First-principles data

With B3LYP-D4/C-PCM with no outer waters, we obtain for [Ti(C2O4)2(H2O)3] dissolved in water (pentagonal bipyramidal, singlet, ligand bound by 4 carboxyl O; ligand, in any protonation state: oxalate) a shortest distance from Ti to a coordinated carboxyl O atom of 1.907 Å, a maximum Ti–O(carboxyl) bond distance of 2.045 Å, a distance from Ti to the nearest coordinated water oxygen of 2.087 Å and a greatest titanium–oxygen bond length to an aqua ligand of 2.153 Å.